formula  space group  system  theory  remark  electron work function [eV]
filled beta-Mn-type Mo$_{3}$Pd$_{2}$N  -  (001) surface, film thickness 10.2 Å  HSE03  -  4.26
Hf$_{3}$ZrRh$_{2}$  P4/mmm  (110) surface, film thickness 9.2 Å  r2SCAN+D3(BJ)+SOC  -  3.87
Ag$_{2}$CuIn$_{4}$  C2/m  (001) surface, film thickness 5.4 Å  DFT-LDA  -  4.46
ScMnSi  -  (100)-oriented slab, approximately 8 Å thick, indexed in the unit cell of the ordered structure  SOGGA  -  3.87
CaAgGa$_{4}$  C2/m  (110) surface, film thickness 10.2 Å  DFT (r2SCAN)  -  4.09
Pt4Ag  R-3m  (10-11) surface, 4.8 Å film  DFT (PBEsol)  -  5.74
Sn2Te2Se  -  P substituting for Se in a sheet, 1 in 7  DFT (r2SCAN)  -  4.91
NbPt2  I4/mmm  (110) surface, 9.6 Å film  hybrid DFT (HSE06)  doubtful  4.89